trigonal TiPdTe4 (P-3m1) by rev-vdW-DF2 => density of states within about 0.4 eV of the Fermi level 0.589 states/eV per atom
rhombohedral AgAlS2 (silver aluminium sulfide) (R-3m), (11-20) slab, film thickness 12.3 Å by r²SCAN => ionization potential 6.06 eV
tetragonal Rb2ZrBr6 (I4/m), K substituting for Rb, 1 in every 8 substituted by GW (G0W0@r²SCAN) => computed widest gap near the Fermi level 5.118 eV, computed gap between filled and empty levels 5.118 eV
Ga6Al2Se5S3 (P3m1), Te substituting for S (site 2 of 3), 1 in 9 by r²SCAN+D3(BJ) => lattice constant a 3.704 Å, lattice constant c 32.10 Å, mean distance from the doped site to its 3 nearest neighbours 2.634 Å, change in volume per atom 1.689 %
(100) tetragonal PrCo2Si2 surface (I4/mmm), film thickness 3.9 Å by r²SCAN => work function 4.06 eV
ilmenite cadmium metastannate, Ru substituting for Cd, 1 in every 8 substituted by r²SCAN-L => computed widest gap near the Fermi level 1.491 eV, computed gap between filled and empty levels 0.000 eV [experimental value: undoped CdSnO3 (ilmenite, R-3): band gap = 3.07 eV]
trigonal MgHgCdTe3 (P3m1), Al substituting for Hg (site 2 of 2), 1 in every 6 substituted by r²SCAN (remark: doubtful: the moment doesn't fit the electron count, so bands are partly filled on this k-mesh) => net spin moment of the cell 0.556 μB, largest spin moment on one atom 0.069 μB
monoclinic Nb2ReWSe8 (Cm) by PET-OMat-S (machine-learned potential) (remark: doubtful: it includes the strain energy of another functional's geometry) => energy of mixing from NbReSe4 and NbWSe4 in the Pm structure -13.25 meV/atom
rhombohedral CrAuF6 (R-3), Ni substituting for Cr, 1 in every 4 substituted by r²SCAN => lattice constant a 5.134 Å, lattice constant c 13.46 Å, mean distance from the doped site to its 6 nearest neighbours 1.977 Å, change in volume per atom 2.368 %
(10-10) trigonal Ti3TaSn2 surface (P-3m1), film thickness 16.1 Å by SevenNet-l3i5 (machine-learned potential) => surface energy 1.33 J/m²
(10-10) hexagonal Ta2RuAl3 surface (P63/mmc), film thickness 13.3 Å by HSEsol+SOC => density of states within about 0.2 eV of the Fermi level 0.437 states/eV per atom
tetragonal VPt6Pd (P4/mmm) by HSE06 => density of states within about 0.4 eV of the Fermi level 0.719 states/eV per atom